When a pseudomorphic Zr overlayer on clean TaC(100) is calculated with r2SCAN+rVV10 (remark: this method missed its lab check on wetting), the formation energy per atom of monolayer 1 relative to the unstrained bulk metal (negative = wetting) is -0.43 eV, the ΔE per atom for adding monolayer 2 from unstrained bulk metal is 0.01 eV, the ΔE per atom for adding monolayer 3 from unstrained bulk metal is 0.03 eV, the energy per unit area to cover the bare substrate with one monolayer taken from the bulk metal is -0.70 J/m² and the energy released per atom on forming the first monolayer from free gas-phase atoms (positive if exothermic) is 6.39 eV. We ran transition-state theory on rev-vdW-DF2//r2SCAN+rVV10 (no better than guessing on published processes) on the initial uptake of bis(tert-butylimido)bis(dimethylamido)molybdenum after the inhibitor pyridine (100 Pa; a full layer wherever it stays) on bare Mo(110) versus amorphous SiO2 with 4.1 OH per nm² (precursor at 10 Pa) (remark: this method missed its lab check on sticking probabilities; first steps on ideal surfaces, not a film's selectivity; one patch of a glass that a learned potential made; the slab has a lower form; this approach missed its lab check on selectivity; uptake on Mo(110) may be too low; uptake on SiO2 may be too high) and found that its decadic logarithm of the uptake rate ratio r(Mo(110))/r(SiO2) at 150 °C is -57.1, its decadic logarithm of the uptake rate ratio r(Mo(110))/r(SiO2) at 250 °C is -48.3 and its decadic logarithm of the uptake rate ratio r(Mo(110))/r(SiO2) at 350 °C is -42.4. When a Ru atom (in HO4Ru; bonded to 4 O) of reacted RuO4 (turned into HO4Ru (with H from the slab, on Ru)) on Ru(0001)-(1×1)-H with H in all fcc hollows (coverage 0.99 per nm²) is calculated with PBEsol ΔSCF on r2SCAN+rVV10 geometries (remark: its lab check passed, but had no case like this; other products may be lower; less sure for a transition metal in a compound), the Ru 3d5/2 core-level binding energy (CLBE, Fermi-level reference, aligned to one measured peak) is 282.45 eV and the Ru 3d5/2 relative binding energy (substrate line set to zero) is 2.46 eV. When fcc Al(111) with 8.1 C atoms per nm², deposited at random and annealed (mean of 2 samples, 111 Å² surface cell) is calculated with LAK + Boltzmann transport (remark: the same calculation in r2SCAN missed its lab check), the drift-momentum loss fraction 1 − p on electron scattering (specular = 0) is 0.915 and the resistivity size-effect coefficient per surface, Δρ × t, thick-film limit is 8.85 μΩ cm nm. We ran PBEsol ΔSCF on r2SCAN+rVV10 geometries on an I atom (in HfI2; bonded to Hf) of the adsorbed product of the step O-H* + O-HfI3* → (O)2HfI2* + HI (earlier: HfI4 binds at O-H and loses I as HI) on (-111)-oriented monoclinic HfO2 after surface hydroxylation (2.3 × 10¹⁴ terminal and 2.3 × 10¹⁴ bridging OH groups/cm²) (coverage 0.76 per nm²) (remark: its lab check passed, but had no case like this; the product may have lower forms) and found that its BE(I 3d5/2) relative to E_vac of the surface prior to adsorption (single-line experimental calibration) is 624.18 eV. We ran ωB97M-V//ωB97X-D3(BJ) on the gas-phase dissociation GaCl2(OPh) → GaCl(OPh) + Cl (remark: not checked against measurements) and found that its BDE(0 K) is 4.15 eV. We ran harmonic transition-state theory on r2SCAN+rVV10//rev-vdW-DF2 on SiBr2I(ads) → SiBr2(ads) + I(ads) on Si-terminated C54-phase TiSi2(111) (remark: the same calculation in rev-vdW-DF2 missed its lab check on barriers) and found that its log10 of the forward rate constant in s⁻¹ at 200 °C is 11.6, its log10 of the forward rate constant in s⁻¹ at 300 °C is 11.7, its log10 of the forward rate constant in s⁻¹ at 400 °C is 11.8 and its lg(k_rev/s⁻¹) at 300 °C, site-normalised, unit coverages is 9.8. We ran PBE0-D3(BJ)/SMD//B3LYP-D4 on the aqueous oxidation of the Ge-Si bond of GeH2(SiH3)-SiH3 (a cluster model of SiGe) by H2O2 with F⁻ (3 further explicit waters, etchant at 1 mol/L, its parts already together, multistep oxidation) (remark: this method missed its lab check) and found that its Gibbs free energy of association of the separated reactants into the reactant complex at 25 °C is 23.7 kJ mol⁻¹, its G_rel of the 1st TS (forming Si–F bond, 25 °C, zero at separated reactants) is 46.3 kJ mol⁻¹, its IM1 Gibbs energy minus the sum of the isolated reactant Gibbs energies (bond unbroken, T = 25 °C) is 41.6 kJ mol⁻¹, its ΔG‡(TS2) with respect to the separated reactants for Ge–Si bond scission at 25 °C is 60.1 kJ mol⁻¹, its ΔG of IM2 relative to isolated reactants at 25 °C (bond broken, vacated site empty) is 55.2 kJ mol⁻¹ and its Gibbs energy of the third intermediate relative to the separated reactants (with the bond broken and nothing in its place, 25 °C) is 53.7 kJ/mol. When an O atom (bonded to 2 Ga and 1 Zn; 2.94 Å from the defect) at an O vacancy (charge +2; the missing O was bonded to 1 Ga and 2 Zn; nearest metals Zn at 2.0 Å, Ga at 2.0 Å, Zn at 2.5 Å, Zn at 3.2 Å and Ga at 3.2 Å) in amorphous Ga-Zn oxide (Ga:Zn = 1:5) is calculated with HSE06 on r2SCAN geometries (remark: such values missed their lab check; a learned potential made the glass), the nuclear quadrupole coupling constant C_Q of ¹⁷O is 5.42 MHz. We ran r²SCAN on a Si dangling bond with three Si back-bonds in the near-interface region of Si(001) covered by HfO2 (0.7 Å into the Si from interface 2, the lower (001) face of Si against HfO2, total charge +1, reaction: Si-H → bare Si + H in a nearby bond) (remark: one path at one site in one model; the atom ends bonded to another, not bare; the products have a lower arrangement; a carrier stays in the bands, so the reacting atoms have another charge; only H's modes are counted; the same calculation in HSE06 missed its lab check) and found that its zero-point energy correction to the forward activation energy, with hydrogen is -0.041 eV, its zero-point energy correction to the forward activation energy, with deuterium is -0.029 eV, its ΔE_ZPE,rev (H) is -0.064 eV, its ZPE correction to the reverse activation energy (D) is -0.045 eV, its zero-point energy correction to the reaction energy, with hydrogen is 0.023 eV and its reaction ZPE change, products minus reactants, with D is 0.017 eV. We ran HSE06+rVV10 on r2SCAN+rVV10 geometries on one Mg atom on free-standing pristine monolayer 1H-MoTe2 (where it lands, in a periodic sheet of 63 atoms) and found that its highest occupied eigenvalue aligned to the electrostatic vacuum potential on the atom's side is -4.54 eV and its lowest unoccupied level relative to vacuum on the atom side is -3.70 eV. We ran RPBE-D3//r2SCAN+rVV10 on AlMe2Cl adsorbed on fluorinated bixbyite Y2O3(111), with 3.1 bridging F per nm² (coverage 0.52 per nm², intact) (remark: not checked against measurements) and found that its energy of adsorption from one-half of an isolated [(CH3)2AlCl]2 molecule is -1.93 eV.